r2SCAN on r2SCAN+rVV10 geometries run on bare hexagonal La2O3(0001) surface, surface O atom (bonded to H and 3 La; 0.5 Å above the adsorbate-free surface's top heavy atom) beside reacted HF (split into F (on La) and H (on O)), coverage = 0.83/nm2 (remark: other products may be lower; a little less sure, as it converged slowly) finished: Bader charge on O in the core-hole state, including the charge of the hole = -0.83 e
r2SCAN on r2SCAN+rVV10 geometries run on hydroxylated monoclinic HfO2(-111), with 2.3 terminal OH and 2.3 bridging OH per nm², O atom (in C4FeO4; bonded to C; one of 2 alike) of the adsorbed product of the step Fe(CO)5 → Fe(CO)4* + CO, coverage 0.76 per nm² (remark: the product may have lower forms; less sure, as electrons probably drifted into a level that the hole pulls down) finished: Bader charge on O in the core-hole state, including the charge of the hole = -0.67 e, core-hole-induced increase in the adsorbate's Bader electron count (overestimates CT) = 0.17
r2SCAN on r2SCAN+rVV10 geometries run on OH-terminated α-Al2O3(1-102) with terminal and bridging OH densities of 4.1 and 4.1 nm⁻², respectively, surface O atom (bonded to 3 Al, and to Hf of the adsorbate; 1.2 Å below the adsorbate-free surface's top heavy atom) beside intact adsorbed HfCl4, coverage = 0.82/nm2 (remark: a bond of the surface opens) finished: atoms-in-molecules (AIM) charge on O in the ground state = -1.58 e, Bader charge on O in the core-hole state, including the charge of the hole = -0.93 e
r2SCAN run on rocksalt MgO, complex of a substitutional B impurity at the Mg site and a vacant O site, charge +1, atom: O with 1 B at 1.43 Å and 4 Mg at 2.15 to 2.25 Å, 1.4 Å from the defect finished: QTAIM atomic charge of O in the ground state = -1.68 e, O Bader charge variation ΔQ with respect to the perfect lattice = -0.01 e
r2SCAN on r2SCAN+rVV10 geometries run on (101) surface of α-cristobalite SiO2 with a single-silanol density of 4.9 nm⁻², O atom (in C2H6O2Sb; bonded to C and Sb; accepting an H bond from O) of the adsorbed product of the step O-Sb(OEt)2* + H2O → O-Sb(OH)(OEt)* + EtOH (earlier: Sb(OEt)3 binds at O-H and loses OEt as EtOH), coverage = 0.61/nm2 (remark: the product may have lower forms) finished: atoms-in-molecules (AIM) charge on O in the ground state = -1.19 e
r2SCAN run on cubic Y2O3 [#206], complex of a substitutional Ca impurity at the Y site and a vacant O site, net charge +1, on the yttrium lattice site with 6 Y–O bonds of 2.28 Å finished: Bader charge on a single O atom at 3.6 Å from the defect centre = -1.48 e, Bader charge on a single O atom at 3.7 Å from the defect centre = -1.47 e, Bader charge on a single O atom at 3.8 Å from the defect centre = -1.47 e, avg. Bader charge (2 Y sites, 4.4 Å from defect center) = 2.20 e, Bader charge on a single O atom at 4.4 Å from the defect centre = -1.44 e, Bader charge on a single O atom at 5.0 Å from the defect centre = -1.45 e
r2SCAN on r2SCAN+rVV10 geometries run on ZrO2(-111) (monoclinic, clean surface), surface O atom (bonded to 2 Zr, and to C of the adsorbate; 0.1 Å above the adsorbate-free surface's top heavy atom) beside intact adsorbed CoCp(CO)2, coverage = 0.75/nm2 (remark: less sure, as electrons probably drifted into a level that the hole pulls down) finished: Bader charge on O in the core-hole state, including the charge of the hole = -0.78 e
r2SCAN on r2SCAN+rVV10 geometries run on (0001)-oriented wurtzite-phase ZnO, surface-hydroxylated to 5.6 bridging OH groups/nm², surface O atom (bonded to 2 H and Zn; donating 2 H bonds to O; 0.6 Å above the adsorbate-free surface's top heavy atom) beside reacted Si2Cl6 (split into Cl5Si2 (on O) and Cl (on Zn)), coverage = 0.92/nm2 (remark: the slab has an unscreened polarization field; other products may be lower) finished: atoms-in-molecules (AIM) charge on O in the ground state = -1.34 e, Bader charge on O in the core-hole state, including the charge of the hole = -0.89 e
r2SCAN on r2SCAN+rVV10 geometries run on bare β-Ga2O3(010), surface O atom (bonded to 2 Ga, and to Si of the adsorbate; 0.1 Å above the adsorbate-free surface's top heavy atom) beside reacted trisilylamine (split into H8NSi3 (on Ga and O) and H (on Ga)), coverage 0.73 per nm² (remark: the surface is metastable, as it has a lower form; other products may be lower) finished: atoms-in-molecules (AIM) charge on O in the ground state = -1.49 e, Bader charge on O in the core-hole state, including the charge of the hole = -0.88 e
r2SCAN on r2SCAN+rVV10 geometries run on clean Cu(111), O atom (bonded to H and Si, and to Cu of the surface) of intact adsorbed SiMe3(OH), coverage = 1.14/nm2 finished: atoms-in-molecules (AIM) charge on O in the ground state = -1.45 e, Bader charge on O in the core-hole state, including the charge of the hole = -0.99 e, core-hole-induced increase in the adsorbate's Bader electron count (overestimates CT) = 0.41
r2SCAN on r2SCAN+rVV10 geometries run on clean Pt(111), O atom (bonded to C, and to Pt of the surface) of intact adsorbed HCOOH, coverage = 0.94/nm2 finished: atoms-in-molecules (AIM) charge on O in the ground state = -1.13 e, Bader charge on O in the core-hole state, including the charge of the hole = -0.71 e, core-hole-induced increase in the adsorbate's Bader electron count (overestimates CT) = 0.55